DFT results

| Formula | Symmetry | Case | measured | Functional | Remark | Result |
|---|---|---|---|---|---|---|
| HfZrCO | R3m | neutral C vacancy, 28-atom cell, from the pure elements | - | GGA-PBEsol | - | defect formation energy 3.0 eV |
| Mn8Ru4SiGe3 | P-43m | - | - | rev-vdW-DF2 | doubtful | computed band gap 0.0 eV |
| Zr2CAl MAX phase (10-10) | P6_3/mmc | 14.2 Å thin film | - | GGA-PBEsol | - | mean distance to the nearest neighbour 2.409 Å; distance between the film's outermost nuclei 12.77 Å; shortest distance between two atoms 2.195 Å |
| WMoSi4 | Cmmm | - | - | GGA-PBE | - | volume 14 Å³ per atom |
| NbMoSe3Te | P3m1 | - | - | r2SCAN+D3(BJ) | - | lattice constant a 3.430 Å; lattice constant c 13.22 Å |
| Sr3Si6N2O12 | P-3 | - | - | MACE-MPA-0+D3(BJ) (machine-learned potential) | - | elastic constant C44 36.83 GPa; highest zone-centre vibration of the computed cell 1034 cm⁻¹; Poisson's ratio (Hill average) 0.269; longitudinal speed of sound in a polycrystal 5.889 km/s; transverse speed of sound in a polycrystal 3.312 km/s; elastic Debye temperature 468.4 K |
| CuBi2 (101) | I4/mcm | 8.8 Å thin film | - | GGA-PBE | - | work function 4.1 eV |
| Cu3In2AlO6 | C2/m | - | - | GGA-PBE | - | computed band gap 0.6 eV |
| ZrGeO4 | I-4m2 | (100) surface, 3.9 Å film | - | GGA-PBEsol | doubtful: it includes the strain energy of another functional's geometry | surface energy 0.8 J/m² |
| MnP-type MoAs (001) | - | 12.8 Å thin film | - | GGA-PBE | doubtful: it includes the strain energy of another functional's geometry | surface energy 1.8 J/m² |
| ordered In0.5Ga0.5S | P6_3mc | 2D form, N = 3 layers | - | PBE+D3(BJ) | - | mean distance to the nearest neighbour 2.446 Å; height between the outermost atoms 20.84 Å; mean spacing of the layers 7.949 Å |
| SiTiN2 | R-3m | (11-20) surface, 6.9 Å film | - | GGA-PBE | - | surface energy 2.2 J/m² |
| Y2TeO6 (10-11) | R-3 | 9.8 Å thin film | - | HSE06@PBE | - | computed smallest direct gap 4.797 eV |
| Hf2Se3Te | P3m1 | neutral Se-on-Te antisite, 24-atom cell, from the pure elements | - | PBE+D3(BJ) | - | defect formation energy -0.8 eV |
| cubic perovskite BaTiO3 | - | - | band gap = 3.41 eV (thermal gap from high-temperature equilibrium conductivity (above 600 C), conductivity minimum vs PO2) | r2SCAN+D3(BJ)-ATM | - | computed band gap 2.2 eV |
| PtNiSi2 | Pmn21 | (100) surface, 7.0 Å film | - | GGA-PBE | - | surface energy 1.6 J/m² |